First-principles data

Task: estimate the DD-RSH-CAM result for interstitial Ti in HfZrO4 in Cmmm (remark: a lower state may be missing; a further charge may be stable; this method missed its lab check).
Answer: most positive stable charge 4 e

Task: estimate the HSE result for a F interstitial defect (F_i) in wurtzite GaN (remark: a lower state may be missing; a further charge may be stable; this method missed its lab check).
Answer: most positive stable charge 1 e and lowest stable charge state -1 e

Q: What does r2SCAN+rVV10 with HSE06 band edges give for a Cl-for-S substitution (Cl_S) in ordered GeSe0.75S0.25 in P-1 (alloy with ordered site occupancies) (remark: a further charge may be stable; this method missed its lab check)?
A: The most positive stable charge is 1 e and the lowest stable charge state is 0.00 e.

Q: What does r2SCAN+rVV10 with HSE06 band edges give for an O-for-As substitution (O_As) in zinc-blende InAs in F-43m (remark: this method missed its lab check)?
A: The most positive stable charge is 1 e and the lowest stable charge state is 0.00 e.

Q: What does DD-RSH-CAM give for a Cr-for-Nb substitution (Cr_Nb) in ferroelectric LiNbO3 in R3c (remark: a charge may not be stable; this method missed its lab check)?
A: The most positive stable charge is 1 e and the lowest stable charge state is -3 e.

Q: What does r2SCAN+rVV10 with HSE06 band edges give for a Ni interstitial defect (Ni_i) in trigonal Te in P3121 (remark: a lower state may be missing; a further charge may be stable; this method missed its lab check)?
A: The most positive stable charge is 1 e and the lowest stable charge state is 0.00 e.

Task: estimate the HSE result for a Na-for-Sr substitution (Na_Sr) in cubic SrTiO3 (remark: not checked against measurements).
Answer: most positive stable charge 1 e and lowest stable charge state -1 e

Q: What does DD-RSH-CAM give for an As interstitial defect (As_i) in ordered Sc0.125Al0.875N in Cm (alloy with ordered site occupancies) (remark: a lower state may be missing; this method missed its lab check)?
A: The most positive stable charge is 5 e.

Q: What does r2SCAN with HSE06 band edges give for a Li interstitial defect (Li_i) in ordered In0.125Al0.875N in Cm (alloy with ordered site occupancies) (remark: a lower state may be missing)?
A: The most positive stable charge is 1 e and the lowest stable charge state is 0.00 e.

Q: What does DD-RSH-CAM give for an Ag-for-Sn substitution (Ag_Sn) in tetragonal rutile SnO2?
A: The most positive stable charge is 1 e and the lowest stable charge state is -2 e.

Q: What does DD-RSH-CAM give for a C-for-Zn substitution (C_Zn) in ZnTe in F-43m (remark: a further charge may be stable)?
A: The most positive stable charge is 2 e and the lowest stable charge state is -3 e.

Q: What does r2SCAN+rVV10 with HSE06 band edges give for Re on Mo's site in 2H-MoTe2 in P63/mmc?
A: The most positive stable charge is 1 e and the lowest stable charge state is 0.00 e.

Q: What does HSE give for interstitial Mg in cubic BAs in F-43m (remark: a lower state may be missing; a further charge may be stable; this method missed its lab check)?
A: The most positive stable charge is 2 e and the lowest stable charge state is 0.00 e.

Task: estimate the HSE result for a Ca-for-Zr substitution (Ca_Zr) in ferroelectric orthorhombic ZrO2 (remark: a further charge may be stable).
Answer: most positive stable charge 0.00 e and lowest stable charge state -2 e

Q: What does HSE give for a P substitutional (P_C) in C in Fd-3m (remark: a further charge may be stable; this method missed its lab check)?
A: The most positive stable charge is 1 e and the lowest stable charge state is 0.00 e.

Task: estimate the HSE result for a P-for-Ti substitution (P_Ti) in ordered PbZr0.5Ti0.5O3 in R3m (remark: this method missed its lab check).
Answer: most positive stable charge 1 e and lowest stable charge state -1 e

Task: estimate the DD-RSH-CAM result for a Zr-for-Ga substitution (Zr_Ga) in cubic GaSb (remark: this method missed its lab check).
Answer: most positive stable charge 1 e and lowest stable charge state -1 e

Task: estimate the HSE result for a Li interstitial defect (Li_i) in wurtzite BeO in P63mc (remark: a lower state may be missing; a further charge may be stable; this method missed its lab check).
Answer: most positive stable charge 1 e and lowest stable charge state 0.00 e

Task: estimate the r2SCAN with HSE06 band edges result for a Li-for-Al substitution (Li_Al) in CuAu-ordered Ga0.5Al0.5As in P-4m2 (alloy with ordered site occupancies) (remark: a further charge may be stable).
Answer: most positive stable charge 0.00 e and lowest stable charge state -2 e

Task: estimate the DD-RSH-CAM result for a Co interstitial defect (Co_i) in Si-I (remark: a lower state may be missing; this method missed its lab check).
Answer: most positive stable charge 1 e and lowest stable charge state 0.00 e

Q: What does HSE give for 4% biaxially tensile-strained free-standing ML 2H-MoS2 containing one Re_Mo defect?
A: The stable charge state, max. is 1 e and the most negative stable charge state is 0.00 e.

Task: estimate the r2SCAN with HSE06 band edges result for Ga on Mg's site in MgO in Fm-3m (remark: a further charge may be stable; this method missed its lab check).
Answer: most positive stable charge 1 e and lowest stable charge state 0.00 e

Q: What does DD-RSH-CAM give for a Gd substitutional on Ge in alpha-germanium telluride in R3m, #160 (remark: this method missed its lab check)?
A: The most positive stable charge is 1 e and the lowest stable charge state is 0.00 e.

Task: estimate the DD-RSH-CAM result for a Zn interstitial defect (Zn_i) in macedonite (PbTiO3) (remark: a lower state may be missing; a further charge may be stable; this method missed its lab check).
Answer: most positive stable charge 2 e and lowest stable charge state 0.00 e